DFT (r2SCAN) predicts that the helium interstitial in AlOs (#221) (most stable site, He next to 2 Os and 4 Al) has a net Bader charge of helium of -0.16 e and a Bader atomic volume of helium of 4.0 Å^3.
DFT (r2SCAN) predicts that He_{i} migration in iridium monosilicide (#62) (on the way He takes a site of Si and pushes that atom out, at the highest saddle for diffusion in three dimensions, He next to 2 Si and 4 Ir, host Si displaced off the lattice sites) has a net Bader charge of helium of -0.10 e and a Bader atomic volume of helium of 4.3 Å^3.
r2SCAN+rVV10 predicts that one He atom in As2Se3 in the amorphous state (at one cell's bottleneck, centred 2.32 Å from the nearest atom of the undisturbed glass, closest contact He to As 2.68 Å, at the transition state) (remark: a learned potential made the glass) has a helium partial charge from Bader analysis of -0.04 e, a largest atomic displacement u_max (glass atoms only) of 0.46 angstrom and a deformation energy of the glass of 0.15 eV.
r2SCAN+rVV10 predicts that one He atom in amorphous SnO2 (at one cell's bottleneck, in a ring of 4 Sn and 4 O atoms, centred 1.54 Å from the nearest atom of the undisturbed glass, closest contact He to O 1.95 Å, at the transition state) (remark: a learned potential made the glass; bonds of the glass change) has a helium partial charge from Bader analysis of -0.04 e, a largest atomic displacement u_max (glass atoms only) of 0.98 angstrom, a deformation energy of the glass of 0.41 eV and a residual network strain energy once the penetrant is removed of 0.04 eV.